We ran PBE on cesium-site potassium in CsOs2O6 (space group I41/amd, #141) (sublattice concentration 1/4) and found that its D(E) averaged from about 0.4 eV below to about 0.4 eV above EF is 0.605 states/eV per atom.
When TaMo2ReS8 (space group Pmm2, #25) is calculated with r²SCAN+rVV10, the D(E) averaged from about 0.4 eV below to about 0.4 eV above EF is 0.358 states/eV per atom.
When PtIn2Zn (space group P4/mmm) is calculated with PBEsol, the D(E) averaged from about 0.4 eV below to about 0.4 eV above EF is 0.317 states/eV per atom.
When aluminum-site gallium in Re3Al (space group Cmcm, #63) (sublattice concentration 1/6) is calculated with r²SCAN, the D(E) averaged from about 0.4 eV below to about 0.4 eV above EF is 0.613 states/eV per atom.
When a neutral Hf vacancy in HfTa2C3 (space group P-3m1) (24-atom cell) is calculated with WC, the D(E) averaged from about 0.4 eV below to about 0.4 eV above EF is 0.262 states/eV per atom.
We ran LDA on Nb2W3Mo2 (space group Fmm2, #42) and found that its D(E) averaged from about 0.4 eV below to about 0.4 eV above EF is 0.584 states/eV per atom.
We ran PBEsol on silicon-site indium in ordered Ge0.875Si0.125 (space group R3, #146) (sublattice concentration 1/4) (remark: doubtful: the average over energy may be far from the value at the Fermi level itself, and can even change the other way) and found that its D(E) averaged from about 0.4 eV below to about 0.4 eV above EF is 0.192 states/eV per atom.
When Zn substituting for Pt in Ru3Pt (space group Pmm2) (25% Zn) is calculated with r²SCAN, the D(E) averaged from about 0.4 eV below to about 0.4 eV above EF is 0.982 states/eV per atom.